DFT results

Crystal & Symmetry & Case & Theory & Result \\
\hline
MgZnGe & F-43m & - & HSE & density of states N(E) averaged over approximately E$_F$ ± 0.2 eV 0.147 states/eV per atom; G$_H$ 28.30 GPa; E$_{Hill}$ 73.52 GPa; elastic stiffness coefficient c$_{11}$ 85.74 GPa; elastic stiffness coefficient c$_{12}$ 48.55 GPa; elastic stiffness coefficient c$_{44}$ 37.51 GPa \\
zinc scandium selenide ZnScSe$_2$ & P4/mmm & at the lattice parameters of MgScSe$_2$ & r²SCAN & density of states N(E) averaged over approximately E$_F$ ± 0.2 eV 0.427 states/eV per atom; average Fermi velocity 6.235 10⁵ m/s; isotropically averaged Drude plasma energy 4.875 eV; in-plane Drude plasma frequency 5.214 eV; c-axis Drude plasma frequency 4.114 eV; ρ$_{0λ}$ averaged over transport directions 14.33 10⁻¹⁶ Ω m² \\